Computed values

Formula, Theory, Remark, Migration barrier of the pair of substitutional Cr and a vacancy on Au sites (along [1-45]) [eV], Migration barrier of the Cr interstitial or interstitialcy (along [-111]) [eV], Migration barrier of the Cr interstitial or interstitialcy (along [1-45]) [eV]
Cr solute diffusion along the fcc-Au Σ7 (321)/[-111] symmetric tilt GB, RPBE, the same calculation in r2SCAN missed its lab check; may depend on the cell's width, 0.56, 0.56, 0.56